formula, symmetry, case, theory, remark, result
Hdmap adsorbed on Al-terminated θ-CuAl2(001), -, Hdmap: 1-dimethylamino-2-propanol, rev-vdW-DF2, -, zero-point energy change on adsorption 0.04 eV; net Bader charge on the adsorbate -0.31 e; work function change on adsorption (one adsorbate per 1.46 nm²) -1.08 eV; highest harmonic wavenumber of the adsorbate 3024 cm-1
amorphous Si₃N₄ surface with 4.3 NH₂ nm⁻² and 4.3 NH nm⁻², -, "reaction N-H* + MoCl5 → N-MoCl4* + HCl at a full inhibitor layer of CF3COOH (bound by CF3COOH + NH2* → C2O2F3* + NH3; 3.4 per nm²), less one molecule per cell,, slab cell with a surface area of 1.16 nm²", optB88-vdW//r²SCAN+rVV10, not checked against measurements; its edge-sharing tetrahedra may be unusually reactive; one patch of a glass that a learned potential made; the slab has a lower form, "transition-state energy (relative to the separated reactants) 0.07 eV; activation barrier (from the adsorbed state) 1.28 eV; shift of the transition-state energy by the inhibitor (inhibited less uninhibited surface, each at its best site) 1.09 eV; reaction energy (from the separated reactants to the adsorbed products) -0.14 eV; reaction energy (from the separated reactants to the separated products) -0.08 eV"
"fluorinated monoclinic HfO2(-111), with 18.3 F per nm²", -, "intact adsorbed Hf(NMe2)4, coverage 0.76 per nm²", r²SCAN on r²SCAN+rVV10 geometries, "the surface is metastable, as it has a lower form; a bond of the surface opens", shift of the vacuum level by the adsorbate (relative to the adsorbate-free surface) -2.31 eV
YAl₃N₄, "Cm, No. 8", "substitutional boron impurity at the nitrogen site, ordered alloy, Wyckoff position 2a, neighbors: 2 Al + 2 Y, mean distance 1.99 Å", HSE06 hybrid DFT, a charge may not be stable, emission width at 300 K (hole capture at charge +1) 0.61 eV
bulk ZnO (P63mc) in which hydrogen occupies 2.78% of the oxygen positions (impurity density 1.2×10²¹ cm⁻³), -, "periodically repeated neutral impurity with 3m point symmetry, at the pure host's r2SCAN lattice constants, SOC not included", r2SCAN meta-GGA, "not checked against measurements; another form is close in energy, and other methods may prefer it", shift of the valence band edge on doping (aligned at the host's cores) -0.034 eV; spectral weight kept by the valence band edge 88 %; share of the valence band edge on H 0.0 %; shift of the conduction band edge on doping (aligned at the host's cores) 0.181 eV; spectral weight kept by the conduction band edge 94 %; share of the conduction band edge on H 2.6 %
amorphous form of InGaZnO₄, -, "Ga atom (bonded to 4 O; to 5 O without the defect; 2.43 Å from the defect) at an O vacancy holding one H (charge +1; as H on metal; the missing O was bonded to 1 In and 3 Ga; nearest metals Ga at 2.0 Å, Ga at 2.3 Å, Ga at 2.4 Å, In at 2.5 Å and Ga at 3.7 Å)", LAK on r²SCAN geometries, such values missed their lab check; a learned potential made the glass, quadrupole coupling C_Q of ⁷¹Ga 31.6 MHz
amorphous oxide with a metal composition of In:Ga:Zn = 3:1:2, -, "O atom (bonded to 2 In and 1 Ga at 1.85 to 2.14 Å), pristine, quenched model 1", LAK on r²SCAN geometries, such values missed their lab check; a learned potential made the glass, quadrupole coupling C_Q of ¹⁷O 4.49 MHz
gaseous SiFBr3⁺, -, "doublet, cation of: tribromofluorosilane", ωB97X-D3(BJ), -, Hirshfeld charge on the Si atom 0.45 e; Hirshfeld charge on the F atom -0.13 e; least positive Hirshfeld charge on one Br atom 0.13 e; most positive Hirshfeld charge on one Br atom 0.28 e; Hirshfeld spin population on the Si atom 0.01; Hirshfeld spin population on the F atom 0.00
amorphous In₂O₃ containing an H_i defect, -, 180-atom model no. 3, HISS, "a learned potential made the glass; the activation energy is too high, to judge by measurements; the highest saddle's energy is only estimated", long-range migration barrier from the deepest site (charge +1) 1.51 eV
"short-circuited Pt/BaTiO₃/Pt heterostructure (tetragonal P4mm film, all layers (001)-oriented)", -, "t_FE = 17 cation layers, BaO-terminated, film strain ε_xx = ε_yy = -2%, FCC Pt strained to the FE lattice, sharp interfaces, single domain", r²SCAN+rVV10, the same calculation in HSE06 missed its lab check, electron barrier (interface that the polarization points away from) 0.43 eV; electron barrier (interface that the polarization points toward) 0.90 eV; hole barrier (interface that the polarization points away from) 1.86 eV; hole barrier (interface that the polarization points toward) 1.39 eV
the gas-phase dissociative electron attachment e⁻ + RuI2(CO)3 → RuI(CO)3 + I⁻, -, -, PBE0-D3(BJ)//ωB97X-D3(BJ), not checked against measurements, thermochemical threshold energy at 0 K -0.95 eV
Ti(CH₃CH(CH₂)CH₃)F₃* + H* → TiF₃* + CH₃CH(CH₃)CH₃* on the Al-terminated Al₃Ti(110) surface, -, -, r²SCAN+rVV10//rev-vdW-DF2, this method puts whole depositions too far uphill; may include the slab's own magnetism, reaction energy (each species adsorbed separately) -0.03 eV
Mg-doped wurtzite ZnO with Mg on 25% of cation sites, -, "no applied stress, one SQS realization with cell contents Zn₃₆Mg₁₂O₄₈, uniformly poled (one domain)", DFT (PBEsol), the same calculation in r2SCAN+rVV10 missed its lab check, "piezoelectric constant d33 13.7 pm/V; piezoelectric constant d31 -6.5 pm/V; piezoelectric constant d15 -12.2 pm/V; piezoelectric constant d33,f of a clamped film (along c) 6.79 pm/V"
isolated Hf adatom on Ta(110), -, -, DFT (PBEsol), the same calculation in r2SCAN+rVV10 missed its lab check on barriers, hopping diffusion barrier in the easiest direction 0.369 eV
SiBr₂I₂* decomposition to SiBrI₂* + Br* on the Si termination of C49-TiSi₂(021) in the a < c < b cell setting, -, -, harmonic transition-state theory on RPBE//rev-vdW-DF2, "the path may rise further; only an estimate, as no saddle converged; the reactant is unbound in this method, so this means little", log10 of the forward rate constant in s⁻¹ (200 °C) 10.5; log10 of the forward rate constant in s⁻¹ (300 °C) 10.9; log10 of the forward rate constant in s⁻¹ (400 °C) 11.2
Cl on O's site in amorphous In-Ga-Zn oxide (In:Ga:Zn = 2:1:2), -, "at an O site originally bonded to Zn at 1.98 Å, In at 2.08 Å, In at 2.09 Å, Fermi level at the conduction band minimum, against ½Cl2 and ½O2", r2SCAN meta-GGA, "a learned potential made the glass; not checked against measurements; one site in one model; in a larger cell the conduction band may take its electrons; the ion has left its site, so it's more like an interstitial near a neutral vacancy", formation energy (charge -1) 2.20 eV
2H-aluminum nitride, -, "defect pair of a substitutional carbon impurity at the nitrogen site and an aluminum monovacancy, charge -1, spin 1/2, about Cs symmetry, nucleus: N with 3 Al at 1.80 to 1.83 Å, 3.44 Å from the atom with the most spin, mean of 2 alike", DD-PBE0 on HSE06 geometries, this charge is never the stable one, isotropic ¹⁴N hyperfine coupling a 4.64 MHz; axial ¹⁴N hyperfine coupling b (A∥ = a + 2b) 3.22 MHz; quadrupole coupling eQVzz/h of ¹⁴N 0.71 MHz; net spin on the atom (in its Voronoi cell) 0.065 electrons
wurtzite ZnO, P63mc, "F on O's site, charge +1", DFT (PBEsol), -, distance from F to Zn (the 3 nearest Zn) 2.16 Å; stretching force constant between F and Zn (the 3 nearest Zn) 0.8 eV/Å²; distance from F to Zn (the 4th nearest Zn) 2.20 Å; stretching force constant between F and Zn (the 4th nearest Zn) 0.5 eV/Å²
Cu₃Al, "Pmmn, No. 59", "off-stoichiometric with 0.2 at% extra Cu, axes chosen so that a < b", PBEsol + transition-state theory with r²SCAN vibrations, the same calculation in r2SCAN missed its lab check on diffusion in compounds; leaves out a mechanism that could be faster; a lower path may exist, Arrhenius activation energy at 300 °C of the net-transport (not tracer) diffusivity of Cu (along a) 2.02 eV; log10 of the net-transport (not tracer) diffusivity of Cu in cm²/s at 100 °C (along a) -28.2; log10 of the net-transport (not tracer) diffusivity of Cu in cm²/s at 300 °C (along a) -18.7; log10 of the net-transport (not tracer) diffusivity of Cu in cm²/s at 400 °C (along a) -16.0
porous organosilicate glass (SiCOH) with two methyl groups to three Si (modelled as Si27C18O45H54), -, "one Xe atom, at one cell's lowest site, centred 3.34 Å from the nearest atom of the undisturbed glass, closest contact Xe to H 3.38 Å", PBE0-D3(BJ) on r²SCAN+rVV10 geometries, not checked against measurements; the glass is a bond-switching model, "solution energy (from the free gas, negative if bound) -0.36 eV"
iridium monosilicide(111), "Pnma, No. 62", "outer planes as cut: Ir/Si2/Ir/Si at depths of 0.0/0.1/0.2/0.5 Å, axes: 5.6 × 3.3 × 6.3 Å", RPBE//rev-vdW-DF2, not checked against measurements, surface energy 1.90 J/m²
a-SiO₂ slab with 4.1 surface OH per nm², -, "reaction O-H* + SiMe2(C2H4CF3)(NMe2) → O-SiMe2(C2H4CF3)* + HNMe2 (SiMe2(C2H4CF3)(NMe2) = (dimethylamino)dimethyl(3,3,3-trifluoropropyl)silane), slab cell with a surface area of 1.45 nm²", optB88-vdW//r²SCAN+rVV10, r2SCAN+rVV10 missed its lab check on barriers; one patch of a glass that a learned potential made; the saddle may be that of another motion; the slab has a lower form, activation barrier (from the adsorbed state) 0.58 eV; transition-state energy (relative to the separated reactants) -0.81 eV
B3 aluminum phosphide, -, nickel interstitial, r²SCAN with HSE06 band edges, a lower state may be missing; less sure for a partly filled d or f shell; a charge may not be stable, transition level above valence band (+2/+1) 0.09 eV; transition level below conduction band (+2/+1) 2.19 eV
rocksalt MgO with 1 Mg replaced by Sr in a supercell of 16 formula units, -, "stress-free, space group Im-3m, pseudocubic axes a ≤ b ≤ c", DFT (PBEsol), the same calculation in PBEsol on the r2SCAN+rVV10 structure missed its lab check, optical permittivity along a 3.30; optical permittivity along b 3.30; optical permittivity along c 3.30
NHNH* → 2 NH* on Ir(111), -, -, RPBE//rev-vdW-DF2, -, activation barrier from the adsorbed reactant 1.21 eV; energy of the transition state relative to the gas-phase reactant -0.07 eV
Ru(0001)-supported Rh5 cluster, -, "adsorption only, no surface reaction", r²SCAN+rVV10, this method missed its lab check; the program warned about an electronic state, energy of the heaped or upright form less the flat-lying form 1.63 eV
Al₇BN₈, "Cm, No. 8", "substitutional zinc impurity at the boron site, atomically ordered alloy", DD-RSH-CAM, -, "distance from the Zn atom to its nearest neighbour, N (charge +1) 1.95 Å; displacement of the Zn atom from the lattice site (charge +1) 0.29 Å; distance from the Zn atom to its nearest neighbour, N (charge 0) 2.00 Å; displacement of the Zn atom from the lattice site (charge 0) 0.26 Å; distance from the Zn atom to its nearest neighbour, N (charge -1) 2.05 Å; displacement of the Zn atom from the lattice site (charge -1) 0.06 Å"
niobium nitride, "P-6m2, No. 187", Ruᵢ migration, optB86b-vdW on r²SCAN geometries, not checked against measurements, migration barrier (within the (001) plane) 1.60 eV; migration barrier (in all three dimensions) 2.35 eV; solution energy at the highest saddle (against bulk Ru) 11.93 eV
an isolated pair of neutral Sr and Xe atoms, -, "lowest electronic state found, classical scattering by the repulsive part of the potential, by centre-of-mass energy", scalar-relativistic PBE0, not checked against measurements, momentum-transfer cross section (at 100 eV) 6.20 Å²; momentum-transfer cross section (at 300 eV) 3.64 Å²; momentum-transfer cross section (at 1000 eV) 1.91 Å²; momentum-transfer cross section (at 3000 eV) 1.01 Å²
gas-phase ion-pair formation e⁻ + AlHMeCl → AlHCl⁺ + CH3⁻ + e⁻, -, -, B2GP-PLYP-D3(BJ)//ωB97X-D3(BJ), not checked against measurements, thermochemical threshold energy at 0 K 10.91 eV
the aqueous equilibrium [Zr(OH)4(H2O)2] + CH3O3S⁻ + H⁺ ⇌ [Zr(CH3O3S)(OH)3(H2O)2] + H2O, -, "ligand, in any protonation state: methanesulfonate", r²SCAN-D4/SMD//B3LYP-D4 with 12 explicit outer waters, "not checked against measurements, and ωB97M-V/SMD's mean absolute error on binding constants is 1.8 log units", log10 of the equilibrium constant at 25 °C 2.8
gas-phase ion-pair formation e⁻ + W(CO)5(CNMe) → W(CO)5⁺ + CNMe⁻ (as loosely held pieces) + e⁻, -, CNMe: methyl isocyanide, r²SCAN-D4//ωB97X-D3(BJ), not checked against measurements, thermochemical threshold energy at 0 K 10.89 eV